First-principles data

compound & symmetry & system & functional & remark & result \\
\hline
hexagonal CrSnO2 & P6_3/mmc, No. 194 & - & r²SCAN+U & - & one-dimensional rms displacement of Cr atoms at 298 K 0.059 Å; one-dimensional rms displacement of Sn atoms at 298 K 0.088 Å; one-dimensional rms displacement of O atoms at 298 K 0.070 Å \\
orthorhombic Ba2GaSbS5 & Pnma, No. 62 & - & r²SCAN+rVV10 & - & one-dimensional rms displacement of Ba atoms at 0 K 0.041 Å; one-dimensional rms displacement of Ga atoms at 0 K 0.044 Å; one-dimensional rms displacement of Sb atoms at 0 K 0.041 Å; one-dimensional rms displacement of S atoms at 0 K 0.056 Å \\
triclinic LiC5H3O2N4·2H2O & P1, No. 1 & valence-band holes & r²SCAN+SOC & The holes are so heavy that they may hop rather than move in bands, which the calculation assumes & Seebeck coefficient at 600 K and a carrier concentration of 1e+18 cm⁻³ 779 uV/K; Seebeck coefficient at 600 K and a carrier concentration of 1e+19 cm⁻³ 580 uV/K; Seebeck coefficient at 600 K and a carrier concentration of 1e+20 cm⁻³ 382 uV/K; Seebeck coefficient at 600 K and a carrier concentration of 1e+21 cm⁻³ 180 uV/K \\
orthorhombic BaSnSi2O6 & Cmcm, No. 63 & conduction electrons & r²SCAN+SOC & - & Seebeck coefficient at 900 K and a carrier concentration of 1e+18 cm⁻³ -682 uV/K; Seebeck coefficient at 900 K and a carrier concentration of 1e+19 cm⁻³ -484 uV/K; Seebeck coefficient at 900 K and a carrier concentration of 1e+20 cm⁻³ -289 uV/K; Seebeck coefficient at 900 K and a carrier concentration of 1e+21 cm⁻³ -120 uV/K \\
Br & Cmce & - & r²SCAN+rVV10 & has imaginary modes & minimum phonon frequency (negative if imaginary) -27 cm⁻¹; ω_max 266 cm⁻¹ \\
Ba4CaF10 & I4/m & holes & r²SCAN+SOC & The holes are so heavy that they may hop rather than move in bands, which the calculation assumes & Seebeck coefficient at 900 K and a carrier concentration of 1e+18 cm⁻³ 914 uV/K; Seebeck coefficient at 900 K and a carrier concentration of 1e+19 cm⁻³ 717 uV/K; Seebeck coefficient at 900 K and a carrier concentration of 1e+20 cm⁻³ 518 uV/K; Seebeck coefficient at 900 K and a carrier concentration of 1e+21 cm⁻³ 320 uV/K \\
K2V3O8 fresnoite & - & - & r²SCAN+U & - & magnetic moment per atom 0.08 μB/atom \\
tetragonal CdBeS2 & P-4m2, No. 115 & conduction electrons & HSE06+SOC & - & Seebeck coefficient at 600 K and a carrier concentration of 1e+18 cm⁻³ -408 uV/K; Seebeck coefficient at 600 K and a carrier concentration of 1e+19 cm⁻³ -217 uV/K; Seebeck coefficient at 600 K and a carrier concentration of 1e+20 cm⁻³ -73 uV/K \\
orthorhombic Ca5Al2P6 & Pbam, No. 55 & - & r²SCAN+SOC & The undoped crystal's own electrons and holes change the coefficient by 10 μV/K or more up to 10¹⁹ per cm³ at 900 K, and the second set's often at heavier doping and lower temperature too. Those values hang on the gap, and on giving electrons and holes the same relaxation time. r2SCAN usually makes a gap too narrow. HSE06 gives these bands a gap of 1.19 eV & intrinsic carrier concentration at 600 K 5.2e+16 per cm³; intrinsic carrier concentration at 900 K 1.2e+18 per cm³ \\
orthorhombic indium monosulfide (InS) & Pnnm, No. 58 & 600 K & DFT (r2SCAN) & - & lattice thermal conductivity 2.9 W/(m·K); lattice contribution to thermal conductivity in the isotopically pure limit 2.9 W/(m·K); κ_L at 100 nm grain size 1.9 W/(m·K); phonon thermal diffusivity 1.8 mm²/s; C_V/V 1.63 MJ/(m³ K); heat-capacity-weighted anharmonic linewidth (% of frequency) 3.7 \\
LaCuSi & P63/mmc & - & HSE06+SOC & - & undoped Seebeck coefficient at 300 K -13 uV/K; undoped Seebeck coefficient at 600 K -25 uV/K; undoped Seebeck coefficient at 900 K -31 uV/K \\
monoclinic Ba3MoO6 & C2/m, No. 12 & valence-band holes & r²SCAN+SOC & - & maximum power factor per unit relaxation time (PF/τ) at 300 K 5.8 ×10¹⁰ W/(m K² s); maximum power factor per unit relaxation time (PF/τ) at 600 K 17 ×10¹⁰ W/(m K² s); maximum power factor per unit relaxation time (PF/τ) at 900 K 24 ×10¹⁰ W/(m K² s) \\